1. amorphous SiO<sub>2</sub> with 4.1 OH/nm², band of the symmetric C-H stretch of CH3 bonded to O (the lower in wavenumber of 2 such; one mode per cell) at the reacting site after the step O-H* + O-Hf(OMe)3* → (O)2Hf(OMe)2* + MeOH (earlier: Hf(OMe)4 monomer binds at O-H and loses OMe as MeOH), lateral cell size 1.5 nm²: rev-vdW-DF2 (remark: such values missed their lab check in r2SCAN+rVV10; one small patch, and a learned potential made the glass; the product may have lower forms) harmonic wavenumber 2857 cm-1
2. baddeleyite (ZrO<sub>2</sub>), osmium-for-zirconium substitution (OsZr), charge -1, spin 1/2, about C1 symmetry, nucleus: O with 3 Zr at 2.14 to 2.28 Å and 1 Os at 2.16 Å, 2.16 Å from the atom with the most spin: DD-PBE0 on HSE06 geometries isotropic ¹⁷O hyperfine coupling a -8.60 MHz, axial ¹⁷O hyperfine coupling b (A∥ = a + 2b) -3.95 MHz, quadrupole coupling eQVzz/h of ¹⁷O -2.54 MHz, net spin on the atom (in its Voronoi cell) 0.023 electrons
3. hydrogenated amorphous silicon carbide (SiC:H) with 42% H (modelled as Si40C44H60), reaction Si-CH3 + H2S → Si-SH + CH4 of one molecule with one Si-CH3 bond, at one 1.85 Å bond picked for a low transition state, with the attacked Si bonded to 4 C, and the leaving C to 3 H and 1 Si at angles of 105°, 111° and 116° to the bond: rev-vdW-DF2 on r²SCAN+rVV10 geometries (remark: barely checked against measurements; the glass is a bond-switching model; probably about 0.2 eV too low, to judge by coupled cluster on molecules) transition-state energy (relative to the free gas and the empty glass) 1.85 eV, activation barrier (from the molecule's lowest state beside the bond) 1.73 eV
4. SiH<sub>3</sub>CH<sub>3</sub>* → CH<sub>3</sub>* + SiH<sub>3</sub>* on W(110): harmonic transition-state theory on optB88-vdW//rev-vdW-DF2 (remark: the same calculation in rev-vdW-DF2 missed its lab check on barriers; it probably has a faster way to split) log10 of the forward rate constant in s⁻¹ (200 °C) 1.6, log10 of the forward rate constant in s⁻¹ (300 °C) 3.6, log10 of the forward rate constant in s⁻¹ (400 °C) 4.9, log10 of the backward rate constant in s⁻¹ (300 °C, per site at unit coverages) 4.5, log10 of the reaction probability per collision from the gas (300 °C) 0.0
5. AlN (0001) face with adsorbed fluorine (F/top-layer Al atomic ratio = 0.75), surface Al atom (bonded to 3 N, and to C of the adsorbate; 1.8 Å below the adsorbate-free surface's top heavy atom) beside intact adsorbed CO, areal coverage of 1.00 per square nanometer: r²SCAN+rVV10 (remark: the slab has an unscreened polarization field; a bond of the surface opens) shortest bond length Al-N 1.87 Å, longest bond length Al-N 1.88 Å, bond length Al-C (to the adsorbate) 2.12 Å
6. initially bare β-Si3N4(10-10), after adsorbing 6.8 HBr per nm², removal of one surface atom as NH3(g), 1.32 nm² cell: RPBE//r²SCAN+rVV10 (remark: not checked against measurements; a rebuilt layer, which a real surface needn't reach; an upper bound) removal energy (at the easiest site found, with any ligands taken from the surface) 4.55 eV
7. 3C-GaP, zinc–hydrogen complex (Zn<sub>Ga</sub>–H<sub>i</sub>), charge -1, spin 1/2, about Cs symmetry, nucleus: Ga with 4 P at 2.34 to 2.37 Å and 1 H at 2.54 Å, 3.85 Å from the atom with the most spin, mean of 2 alike: DD-PBE0 on HSE06 geometries (remark: this charge is never the stable one) net spin on the atom (in its Voronoi cell) 0.019 electrons
8. interface model of orthorhombic Hf<sub>0.5</sub>Zr<sub>0.5</sub>O<sub>2</sub>(100) on a-SiO<sub>2</sub>, Si atom (bonded to 4 O at 1.58 to 1.69 Å; 6.6 Å from the defect's centre; 0.9 Å into the amorphous SiO2 from the interface) at an O vacancy with added H (charge +3; 1.4 Å into the amorphous SiO2 from the interface) in a stack: r²SCAN ΔSCF on HSE06 geometries (remark: atoms' shifts narrowly missed their lab check; one small model of the interface; the alloy is an ordered stand-in; includes a wider rearrangement of the stack; atoms move off their sites; the passivant doesn't stay bonded at the defect; the frozen core made Si's shifts 12% too large in test molecules) core-level Si 2p binding-energy shift (relative to the mean line inside the amorphous SiO2 without the defect) 0.60 eV
9. amorphous In-Ga-Zn oxide (In:Ga:Zn = 2:1:3), In atom (bonded to 5 O and 1 H; to 5 O without the defect; 1.85 Å from the defect) at interstitial H (charge -1; as H on metal; nearest metals Zn at 1.6 Å, In at 1.9 Å, In at 3.1 Å, In at 3.3 Å and Zn at 3.5 Å): DFT-r2SCAN (remark: such values missed their lab check, which had only other elements; a learned potential made the glass; usually not the lowest form at this charge) quadrupole coupling C_Q of ¹¹⁵In -190 MHz, field-gradient asymmetry η 0.84
10. InGaZnO<sub>4</sub> (space group P2/m), nitrogen–zinc complex (NO–ZnGa), with an ordered cation distribution, O site with local environment 2 Ga + 2 Zn, mean neighbour distance 1.99 Å, net spin moment 2 μB when the charge is +2 and 1 μB when it is +1, in a metastable geometry when it is +1: DD-r²SCAN (remark: one charge is never the lowest (negative U); such values missed their lab check) vertical photoionization energy (electron release from charge +1) 3.01 eV, vertical emission energy if radiative (hole capture at charge +1) 1.07 eV, vertical photoionization energy (hole release from charge +2) 4.04 eV
11. HfSiO4 (space group I41/amd), Al on Si's site next to Ti on Hf's site, charge +1, spin 1, about C1 symmetry, nucleus: Ti with 8 O at 1.94 to 2.35 Å, part of the defect, 4.49 Å from the atom with the most spin: DFT-HSE06 (remark: transition-metal guests' couplings missed their lab check; much of the isotropic part may be the PAW potential's error; the orbital term is left out, and may be large) isotropic ⁴⁷Ti hyperfine coupling a 1.92 MHz
12. amorphous In-Ga oxide (In:Ga = 1:2), O atom (neighbours Ga at 1.83 Å (which has 4 O), Ga at 1.85 Å (4 O), In at 2.53 Å (6 O); 2.79 Å from the defect) at an O vacancy (charge +2; the missing O was bonded to 1 In and 3 Ga; nearest metals Ga at 1.8 Å, Ga at 2.3 Å, In at 2.8 Å, Ga at 3.2 Å and Ga at 3.5 Å): r²SCAN with half a core hole (remark: such values missed their lab check; a learned potential made the glass) shift of the onset of the O K-edge absorption (relative to the same atom without the defect) -0.20 eV, shift of the centroid of the O K-edge absorption (relative to the same atom without the defect) -0.03 eV